| Crystal | System | Theory | Remark | Result |
|---|---|---|---|---|
| In(NMe2)3 adsorbed on α-cristobalite SiO2(101) with 4.9 single silanols per nm² | coverage 0.61 per nm², reacted: InC6H20N3 (with H2 from the surface, on O) | ωB97M-V//r²SCAN+rVV10 | the same calculation in r2SCAN+rVV10 missed its lab check; counts from the monomer, though the vapour can be largely dimers | reactive adsorption energy relative to the gas-phase molecule (negative = exothermic) -3.80 eV |
| amorphous InGaZnO4 generated with a cooling rate of 270 K/ps | Ga atom (bonded to 4 O; 3.62 Å from the defect) at an O vacancy holding one H (charge -1; as H on metal; the missing O was bonded to 2 In and 1 Ga; nearest metals Zn at 1.7 Å, In at 2.0 Å, In at 2.5 Å, Zn at 3.0 Å and Ga at 3.5 Å) | HSE06 on r²SCAN geometries | such values missed their lab check; a learned potential made the glass; it may ionize in a larger cell; metals trap two of the electrons, and in HSE06 such forms are almost never as stable as charge +1; the sign means little, as η is near 1 | C_Q(⁷¹Ga) -18.3 MHz |
| clean (0001) facet of Ru | reaction HfCp2Cl2 → Hf(C5H5)2Cl* + Cl* (HfCp2Cl2 = dichlorobis(cyclopentadienyl)hafnium) at a full inhibitor layer of bis(dimethylamino)dimethylsilane (bound by SiMe2(NMe2)2 → SiC6H17N2* + ½ H2; 1.9 per nm²), less one molecule per cell,, 1.57 nm² periodic slab model | rev-vdW-DF2//r²SCAN+rVV10 | not checked against measurements; from a constrained structure, not a true saddle | transition-state energy relative to the separated reactants -0.32 eV; activation energy from the adsorbed state 0.72 eV; ΔE_TS = E_TS(with inhibitor) − E_TS(without inhibitor), best site on each surface 1.40 eV |
| hydroxylated monoclinic HfO2(-111), with 2.3 terminal OH and 2.3 bridging OH per nm², after replacing 4.6 OH per nm² by Br | reaction OH(surface) + 1/2 Br2(g) → Br(surface) + 1/2 O2(g) + 1/2 H2(g), in-plane supercell area: 1.31 nm2 | r²SCAN+rVV10 | not checked against measurements | mean differential reaction energy over the range from zero to this coverage 1.65 eV |
| amorphous In-Ga-Zn oxide (In:Ga:Zn = 1:1:2) | Ga atom (bonded to 6 O; to 5 O without the defect; 3.96 Å from the defect) at interstitial H (charge -1; as H on metal; nearest metals Zn at 1.7 Å, Zn at 1.7 Å, Ga at 2.5 Å, Zn at 3.0 Å and Ga at 3.2 Å) | r²SCAN | not checked against measurements; a learned potential made the glass; usually not the lowest form at this charge; without the cell's charged background, about 0.2 eV higher per unit of positive charge; with the core hole its sign may differ | initial-state chemical shift of the Ga 1s binding energy from its mean in the defect-free film -0.13 eV; defect-induced initial-state shift in the Ga 1s binding energy of the same atom -0.37 eV |
| I-terminated Si(100)-(2×1) (one I per dimer atom) | etch step (*Si)2(*SiI)SiI + I2(g) → (*Si)(*SiI)SiI2 + *SiI (I2 breaking the Si-Si back bond), lateral cell size: 1.18 nm² | r²SCAN+rVV10 | includes the strain of a crowded layer | ΔE_ZPE, adsorbed reactant to TS 0.00 eV; ZPE correction to the transition-state energy relative to the separated reactants 0.01 eV; zero-point energy correction to the adsorption energy prior to reaction 0.01 eV |
| clean TiN(100) surface | bis(ethylbenzene)molybdenum adsorbed on a full inhibitor layer of bis(dimethylamino)dimethylsilane (bound by SiMe2(NMe2)2 → SiC4H12N* + C2H6N*; 1.1 per nm²), less one molecule per cell,, lateral cell area 1.78 nm², under 10 Pa of gas | transition-state theory on r²SCAN+rVV10 | not checked against measurements; a structure isn't fully relaxed; with estimated vibrations | log10 θ_mol,eq (fractional, non-reactive) at 250 °C -5.9 |
| uncovered (110) face of molybdenum | Si atom (in F3Si; bonded to 3 F, and to Mo of the surface) of reacted SiF4 (split into F3Si (on Mo) and F (on Mo)), 0.89 nm⁻² coverage | r²SCAN on r²SCAN+rVV10 geometries | other products may be lower | initial-state Bader charge of Si (no core hole) 1.98 e; Bader charge on core-ionised Si, counting the hole's positive charge 1.85 e; adsorbate Bader electron gain in the core-hole state (overstates charge transfer) 0.91 |
| Rh growth on Rh(111) by thermal ALD with sequential exposures to Rh(hexafluoroacetylacetonate)(CO)2 and (CH3)3CNH2 | doses: 10 Pa for 2 s then 100 Pa for 10 s, with 5 s purges, hfac: hexafluoroacetylacetonate | a mean-field microkinetic model on rev-vdW-DF2 (worse than guessing on published processes) | this model missed its lab check; the model has no sink for the precursor's carbon, so any that stays limits growth; no growth of Rh, with solid C favoured; that may be false, as this functional puts deposition too far uphill | net GPC (Rh, 100 °C) 0.00 atoms/nm²; net GPC (Rh, 200 °C) 0.00 atoms/nm²; net GPC (Rh, 300 °C) 0.00 atoms/nm²; net GPC (Rh, 400 °C) 0.00 atoms/nm² |